Hf0.5Zr0.5O2:Sn (Pca2₁, Sn on 18.8% of cation sites), zero stress, single Hf13Zr13Sn6O64 SQS cell, homogeneous polarization switching with polar and spacer layers interchanged by LDA (remark: the same calculation in r2SCAN+rVV10 missed its lab check; real films switch at far lower fields) => intrinsic coercive field for forward switching, from the steepest slope of the energy path 12.2 MV/cm, intrinsic switching field from the maximum slope of the energy path, backward 13.2 MV/cm
Hf0.5Zr0.5O2 (polar orthorhombic, Pca2_1) co-doped with Ga on 6.25% and Sc on 6.25% of cation sites, with charge-compensating vacancies on 3.12% of the O sublattice, stress-free, single Hf14Zr14Ga2Sc2O62 special quasirandom structure, collective polarization reversal through the Pbcm intermediate with oxygen crossing the cation planes by r2SCAN (remark: the same calculation in r2SCAN+rVV10 missed its lab check; a more distorted form of the stress-free polar phase is lower; includes an atom's hop to another site; real films switch at far lower fields) => intrinsic coercive field for forward switching, from the steepest slope of the energy path 15.4 MV/cm, intrinsic switching field from the maximum slope of the energy path, backward 18.0 MV/cm
polar orthorhombic (Pca21) Hf0.5Zr0.5O2 with Ga on 3.12% of the cation sites, Sc on 3.12% of the cation sites and compensating vacancies on 1.56% of the O sites, stress-free, one quasi-random Hf15Zr15GaScO63 cell, uniform polarization reversal through the tetragonal structure by r²SCAN+rVV10 (remark: this method missed its lab check; real films switch at far lower fields) => intrinsic coercive field for forward switching, from the steepest slope of the energy path 10.8 MV/cm, intrinsic switching field from the maximum slope of the energy path, backward 6.8 MV/cm
manganese-doped HfO2 in the polar Pca2_1 phase, Mn on 3.12% of cation sites with compensating V_O on 1.56% of O sites, zero stress, single Hf31MnO63 SQS cell, homogeneous polarization switching with polar and spacer layers interchanged by LDA (remark: the same calculation in r2SCAN+rVV10 missed its lab check; another path to the same state is lower; real films switch at far lower fields) => intrinsic coercive field for forward switching, from the steepest slope of the energy path 22.5 MV/cm, intrinsic switching field from the maximum slope of the energy path, backward 20.6 MV/cm
polar orthorhombic (Pca21) HfO2 with V on 3.12% of the cation sites and N on 1.56% of the anion sites, stress-free, one quasi-random Hf31VO63N cell, uniform polarization reversal through the tetragonal structure by LDA (remark: the same calculation in r2SCAN+rVV10 missed its lab check; the tetragonal structure is distorted; real films switch at far lower fields) => intrinsic coercive field for forward switching, from the steepest slope of the energy path 21.9 MV/cm, intrinsic switching field from the maximum slope of the energy path, backward 22.7 MV/cm
wurtzite GaN containing 33.3 at.% yttrium relative to total cations, biaxially strained (-2%) (0001) film, single Ga32Y16N48 SQS, coherent polarization reversal through the layered hexagonal phase by PBEsol (remark: the same calculation in r2SCAN+rVV10 missed its lab check; real films switch at far lower fields) => intrinsic coercive field for forward switching, from the steepest slope of the energy path 31.4 MV/cm, intrinsic switching field from the maximum slope of the energy path, backward 34.8 MV/cm
wurtzite GaN containing 8.33 at.% gadolinium relative to total cations, unstressed, one Ga44Gd4N48 SQS, uniform polarity inversion across the flat-layer hexagonal state by LDA (remark: the same calculation in r2SCAN+rVV10 missed its lab check; real films switch at far lower fields) => intrinsic coercive field for forward switching, from the steepest slope of the energy path 36.5 MV/cm, intrinsic switching field from the maximum slope of the energy path, backward 36.4 MV/cm
Hf0.5Zr0.5O2 (polar orthorhombic, No. 29) doped with Ta on 6.25% of cation sites and N on 3.12% of anion sites, σ = 0, Hf15Zr15Ta2O62N2 SQS (one configuration), homogeneous P reversal through P4_2/nmc by r2SCAN (remark: the same calculation in r2SCAN+rVV10 missed its lab check; real films switch at far lower fields) => intrinsic coercive field for forward switching, from the steepest slope of the energy path 12.8 MV/cm, intrinsic switching field from the maximum slope of the energy path, backward 13.8 MV/cm
Hf0.5Zr0.5O2:Si (Pca2₁, Si on 6.25% of cation sites), ε = -2% (biaxial), (111) film, Hf15Zr15Si2O64 SQS supercell, uniform P reversal along the tetragonal-mediated path by r²SCAN+rVV10 (remark: this method missed its lab check; the path passes a structure below both polar states; the tetragonal structure is distorted; real films switch at far lower fields) => intrinsic coercive field for forward switching, from the steepest slope of the energy path 17.9 MV/cm, intrinsic switching field from the maximum slope of the energy path, backward 11.7 MV/cm
Hf-substituted wurtzite Al0.67Sc0.33N (cation-site fraction 6.25%) with compensating cation vacancies (cation-site fraction 2.08%), unstressed, one Al28Sc16Hf3N48 SQS, uniform polarity inversion across the flat-layer hexagonal state by r2SCAN (remark: the same calculation in r2SCAN+rVV10 missed its lab check; real films switch at far lower fields) => intrinsic coercive field for forward switching, from the steepest slope of the energy path 11.5 MV/cm, intrinsic switching field from the maximum slope of the energy path, backward 8.3 MV/cm
polar orthorhombic (Pca21) HfO2 with Lu on 3.12% of the cation sites and Ta on 3.12% of the cation sites, stress-free, one quasi-random Hf30LuTaO64 cell, uniform polarization reversal through the tetragonal structure by r²SCAN+rVV10 (remark: this method missed its lab check; real films switch at far lower fields) => intrinsic coercive field for forward switching, from the steepest slope of the energy path 18.5 MV/cm, intrinsic switching field from the maximum slope of the energy path, backward 19.5 MV/cm
polar orthorhombic (Pca21) ZrO2 with Gd on 6.25% of the cation sites and compensating vacancies on 1.56% of the O sites, (111) film at +1% biaxial strain, one quasi-random Zr30Gd2O63 cell, uniform polarization reversal with the polar and spacer layers swapping roles by r²SCAN+rVV10 (remark: this method missed its lab check; real films switch at far lower fields) => intrinsic coercive field for forward switching, from the steepest slope of the energy path 4.4 MV/cm, intrinsic switching field from the maximum slope of the energy path, backward 5.1 MV/cm
scandium-doped Hf0.5Zr0.5O2 in the polar Pca2_1 phase, Sc on 12.5% of cation sites with compensating V_O on 3.12% of O sites, stress-free, single Hf14Zr14Sc4O62 special quasirandom structure, collective polarization reversal through the Pbcm intermediate with oxygen crossing the cation planes by LDA (remark: the same calculation in r2SCAN+rVV10 missed its lab check; real films switch at far lower fields) => intrinsic coercive field for forward switching, from the steepest slope of the energy path 19.3 MV/cm, intrinsic switching field from the maximum slope of the energy path, backward 19.7 MV/cm
scandium-doped ZrO2 in the polar Pca2_1 phase, Sc on 6.25% of cation sites with compensating V_O on 1.56% of O sites, (111) film, +2% biaxial strain, Zr30Sc2O63 SQS cell, homogeneous polarization switching with polar and spacer layers interchanged by LDA (remark: the same calculation in r2SCAN+rVV10 missed its lab check; real films switch at far lower fields) => intrinsic coercive field for forward switching, from the steepest slope of the energy path 5.2 MV/cm, intrinsic switching field from the maximum slope of the energy path, backward 4.3 MV/cm
polar orthorhombic (Pca21) Hf0.5Zr0.5O2 with Ti on 25% of the cation sites, stress-free, one quasi-random Hf12Zr12Ti8O64 cell, uniform polarization reversal with the polar and spacer layers swapping roles by r²SCAN+rVV10 (remark: this method missed its lab check; real films switch at far lower fields) => intrinsic coercive field for forward switching, from the steepest slope of the energy path 3.8 MV/cm, intrinsic switching field from the maximum slope of the energy path, backward 6.8 MV/cm
wurtzite Al0.67Sc0.33N containing 8.33 at.% lanthanum relative to total cations, biaxially strained (-1%) (0001) film, single Al28Sc16La4N48 SQS, coherent polarization reversal through the layered hexagonal phase by r2SCAN (remark: the same calculation in r2SCAN+rVV10 missed its lab check; real films switch at far lower fields) => intrinsic coercive field for forward switching, from the steepest slope of the energy path 33.2 MV/cm, intrinsic switching field from the maximum slope of the energy path, backward 32.0 MV/cm
ZrO2:Sn (Pca2₁, Sn on 25% of cation sites), stress-free, single Zr24Sn8O64 special quasirandom structure, collective polarization reversal through the Pbcm intermediate with oxygen crossing the cation planes by PBEsol (remark: the same calculation in r2SCAN+rVV10 missed its lab check; real films switch at far lower fields) => intrinsic coercive field for forward switching, from the steepest slope of the energy path 13.6 MV/cm, intrinsic switching field from the maximum slope of the energy path, backward 13.6 MV/cm
magnesium-doped Hf0.5Zr0.5O2 in the polar Pca2_1 phase, Mg on 3.12% of cation sites with compensating V_O on 1.56% of O sites, ε = +3% (biaxial), (111) film, Zr16Hf15MgO63 SQS supercell, uniform P reversal, oxygen moving across the cation planes via a Pbcm structure by r2SCAN (remark: the same calculation in r2SCAN+rVV10 missed its lab check; real films switch at far lower fields) => intrinsic coercive field for forward switching, from the steepest slope of the energy path 17.2 MV/cm, intrinsic switching field from the maximum slope of the energy path, backward 16.9 MV/cm
polar orthorhombic (Pca21) Hf0.5Zr0.5O2 with Lu on 3.12% of the cation sites and Ta on 3.12% of the cation sites, stress-free, one quasi-random Hf15Zr15LuTaO64 cell, uniform polarization reversal through the tetragonal structure by r2SCAN (remark: the same calculation in r2SCAN+rVV10 missed its lab check; real films switch at far lower fields) => intrinsic coercive field for forward switching, from the steepest slope of the energy path 14.1 MV/cm, intrinsic switching field from the maximum slope of the energy path, backward 13.9 MV/cm
polar orthorhombic (Pca21) HfO2, (101) film at 0% biaxial strain, uniform polarization reversal with oxygen crossing the cation planes, through Pbcm by r2SCAN (remark: the same calculation in r2SCAN+rVV10 missed its lab check; real films switch at far lower fields) => intrinsic coercive field for forward switching, from the steepest slope of the energy path 18.7 MV/cm, intrinsic switching field from the maximum slope of the energy path, backward 18.7 MV/cm
Zn-Si co-doped wurtzite AlN with 8.33% Zn and 8.33% Si on the cation sites, unstressed, one Al40Zn4Si4N48 SQS, uniform polarity inversion across the flat-layer hexagonal state by LDA (remark: the same calculation in r2SCAN+rVV10 missed its lab check; real films switch at far lower fields) => intrinsic coercive field for forward switching, from the steepest slope of the energy path 30.0 MV/cm, intrinsic switching field from the maximum slope of the energy path, backward 30.7 MV/cm
ZrO2:(Y,Ta) in the polar Pca2₁ phase, on 12.5% and 12.5% of cation sites respectively, σ = 0, Zr24Y4Ta4O64 SQS (one configuration), homogeneous P reversal through P4_2/nmc by PBEsol (remark: the same calculation in r2SCAN+rVV10 missed its lab check; real films switch at far lower fields) => intrinsic coercive field for forward switching, from the steepest slope of the energy path 8.9 MV/cm, intrinsic switching field from the maximum slope of the energy path, backward 9.9 MV/cm
wurtzite AlN with Sr on 4.17% of the cation sites and Sn on 4.17% of the cation sites, stress-free, one quasi-random Al44Sr2Sn2N48 cell, uniform polarization reversal through the layered hexagonal structure by r2SCAN (remark: the same calculation in r2SCAN+rVV10 missed its lab check; real films switch at far lower fields) => intrinsic coercive field for forward switching, from the steepest slope of the energy path 32.8 MV/cm, intrinsic switching field from the maximum slope of the energy path, backward 33.3 MV/cm
aluminum-doped ZrO2 in the polar Pca2_1 phase, Al on 6.25% of cation sites with compensating V_O on 1.56% of O sites, ε = -3% (biaxial), (001) film, Zr30Al2O63 SQS supercell, uniform P reversal along the tetragonal-mediated path by LDA (remark: the same calculation in r2SCAN+rVV10 missed its lab check; real films switch at far lower fields) => intrinsic coercive field for forward switching, from the steepest slope of the energy path 12.2 MV/cm, intrinsic switching field from the maximum slope of the energy path, backward 7.8 MV/cm
yttrium-doped ZrO2 in the polar Pca2_1 phase, Y on 6.25% of cation sites with compensating V_O on 1.56% of O sites, ε = -3% (biaxial), (001) film, Zr30Y2O63 SQS supercell, uniform P reversal along the tetragonal-mediated path by r2SCAN (remark: the same calculation in r2SCAN+rVV10 missed its lab check; real films switch at far lower fields) => intrinsic coercive field for forward switching, from the steepest slope of the energy path 7.6 MV/cm, intrinsic switching field from the maximum slope of the energy path, backward 6.3 MV/cm
wurtzite Al0.67Sc0.33N with Mg on 6.25% of the cation sites and compensating vacancies on 2.08% of the N sites, stress-free, one quasi-random Al29Sc16Mg3N47 cell, uniform polarization reversal through the layered hexagonal structure by LDA (remark: the same calculation in r2SCAN+rVV10 missed its lab check; real films switch at far lower fields) => intrinsic coercive field for forward switching, from the steepest slope of the energy path 6.7 MV/cm, intrinsic switching field from the maximum slope of the energy path, backward 5.7 MV/cm
wurtzite AlN alloyed with Ti at 4.17% of the metal sites and C at 4.17% of the non-metal sites, unstressed, one Al46Ti2C2N46 SQS, uniform polarity inversion across the flat-layer hexagonal state by PBEsol (remark: the same calculation in r2SCAN+rVV10 missed its lab check; real films switch at far lower fields) => intrinsic coercive field for forward switching, from the steepest slope of the energy path 24.0 MV/cm, intrinsic switching field from the maximum slope of the energy path, backward 22.1 MV/cm
orthorhombic Pca21 HfO2 in which Ce occupies 12.5% of the cation sites as a cluster of neighbouring dopants, uniform P → −P switching, O through the cation planes via Pbcm, unstressed Hf28Ce4O64 cell by r2SCAN (remark: the same calculation in r2SCAN+rVV10 missed its lab check; real films switch at far lower fields) => intrinsic coercive field for forward switching, from the steepest slope of the energy path 18.3 MV/cm, intrinsic switching field from the maximum slope of the energy path, backward 18.3 MV/cm
cadmium-doped HfO2 in the polar Pca2_1 phase, Cd on 6.25% of cation sites with compensating V_O on 3.12% of O sites, σ = 0, Hf30Cd2O62 SQS (one configuration), homogeneous P reversal through P4_2/nmc by r2SCAN (remark: the same calculation in r2SCAN+rVV10 missed its lab check; the tetragonal structure is distorted; real films switch at far lower fields) => intrinsic coercive field for forward switching, from the steepest slope of the energy path 16.7 MV/cm, intrinsic switching field from the maximum slope of the energy path, backward 11.5 MV/cm
polar orthorhombic (Pca21) ZrO2 with Y on 12.5% of the cation sites and Nb on 12.5% of the cation sites, stress-free, one quasi-random Zr24Y4Nb4O64 cell, uniform polarization reversal with the polar and spacer layers swapping roles by r2SCAN (remark: the same calculation in r2SCAN+rVV10 missed its lab check; real films switch at far lower fields) => intrinsic coercive field for forward switching, from the steepest slope of the energy path 5.0 MV/cm, intrinsic switching field from the maximum slope of the energy path, backward 7.8 MV/cm
HfO2:(Gd,Nb) in the polar Pca2₁ phase, on 12.5% and 12.5% of cation sites respectively, zero stress, single Hf24Gd4Nb4O64 SQS cell, homogeneous polarization switching with polar and spacer layers interchanged by r2SCAN (remark: the same calculation in r2SCAN+rVV10 missed its lab check; real films switch at far lower fields) => intrinsic coercive field for forward switching, from the steepest slope of the energy path 7.6 MV/cm, intrinsic switching field from the maximum slope of the energy path, backward 12.0 MV/cm
HfO2 (polar orthorhombic, No. 29) doped with Sc on 12.5% of cation sites and F on 6.25% of anion sites, stress-free, single Hf28Sc4O60F4 special quasirandom structure, collective polarization reversal through the Pbcm intermediate with oxygen crossing the cation planes by PBEsol (remark: the same calculation in r2SCAN+rVV10 missed its lab check; real films switch at far lower fields) => intrinsic coercive field for forward switching, from the steepest slope of the energy path 16.3 MV/cm, intrinsic switching field from the maximum slope of the energy path, backward 16.5 MV/cm